Computed values

Formula	Case	Functional	Remark	Result
Si dangling bond (backed by two O and one Si) with added S near the interface of SiO2 on Si(001) (model 2)	0.9 Å from interface 1 on the amorphous SiO2 side	HISS	one site in one model; the defect moves or rebonds away from this site; the site was built around H, so may be tight; a lower structure may be missing; the passivant also bonds to other atoms; includes a wider rearrangement of the stack; not checked against measurements	S detachment energy to a free atom (electron chemical potential at Si midgap, positive if bound) 2.67 eV; dissociation energy to release a free S atom with the Fermi level at the CBM of Si (positive if bound) 4.08 eV
defect complex of an oxygen vacancy and an added sulfur atom near the a-Al2O3/a-SiO2 heterointerface	0.6 Å from interface 1 on the amorphous Al2O3 side	DFT-HSE06	one site in one model; not checked against measurements	E_b(S) at constant q = +1 (vs. free S atom, E_b > 0 means bound) 3.34 eV; E_b(S) at constant q = 0 (vs. free S atom, E_b > 0 means bound) 4.12 eV; binding energy of S relative to a free S atom (positive if bound), Fermi level at midgap of amorphous Al2O3 4.12 eV; binding energy with respect to atomic S (positive = exothermic binding) at E_F = E_C of amorphous Al2O3 4.12 eV
oxygen-vacancy–sulfur complex near the interface of Al2O3-capped GaN(0001)	depth 0.8 Å in a-Al2O3 from interface 1 with the Ga face (0001) of GaN	HISS	one site in one model; not checked against measurements	E_b(S) at constant q = +1 (vs. free S atom, E_b > 0 means bound) 2.76 eV; E_b(S) at constant q = 0 (vs. free S atom, E_b > 0 means bound) 4.62 eV; sulfur binding energy referenced to the isolated atom in the n-type limit (Fermi energy at the CBM of GaN, positive if favorable) 4.62 eV
a Si dangling bond (backed by two Si and one O) with added S near the interface of HfO2/SiO2 on Si(001)	0.5 Å into the Si from interface 4, the lower (001) face of Si against SiO2	DFT-HSE06	one site in one model; the site was built around H, so may be tight; a lower structure may be missing; its depth differs with its charge; not checked against measurements	E_b(S) at constant q = -1 (vs. free S atom, E_b > 0 means bound) 4.64 eV; S detachment energy to a free atom (electron chemical potential at Si midgap, positive if bound) 4.11 eV; dissociation energy to release a free S atom with the Fermi level at the CBM of Si (positive if bound) 4.64 eV